amorphous InGaZnO₄, O atom (of a hydroxyl; neighbours Ga at 2.02 Å (which has 5 O), Zn at 2.02 Å (5 O), Ga at 2.08 Å (5 O); H at 0.970 Å; 0.97 Å from the defect) at interstitial H (charge +1; as a hydroxyl; nearest metals Ga at 2.4 Å, Ga at 2.7 Å, Zn at 2.7 Å, Ga at 2.8 Å and Ga at 3.2 Å) / r2SCAN with a full core hole (remark: such values missed their lab check; a learned potential made the glass; includes a lasting rearrangement of the glass) / defect-induced shift of the same atom's O K-edge onset 1.57 eV / shift of the intensity-weighted mean energy of the O K-edge absorption vs. the same atom with the defect absent 0.87 eV